{"compound": "zinc-blende MnSe", "space_group": "F-43m", "method": "DFT (r2SCAN)", "lattice vibrational free energy at 50 K [meV/atom]": 27, "lattice vibrational free energy at 100 K [meV/atom]": 22, "lattice vibrational free energy at 200 K [meV/atom]": -1, "lattice vibrational free energy at 298 K [meV/atom]": -35, "lattice vibrational free energy at 600 K [meV/atom]": -182, "lattice vibrational free energy at 1000 K [meV/atom]": -436}